First-principles data

| crystal | system | theory | trap level E_t − E_v (+/0) [eV] | trap level E_t − E_v (0/-) [eV] | trap level E_t − E_v (-/2-) [eV] | trap level E_t − E_v (2-/3-) [eV] |
|---|---|---|---|---|---|---|
| AlN | defect pair of Al-site Be and Al-site Li | r2SCAN | -0.06 | 0.52 | 1.15 | 2.28 |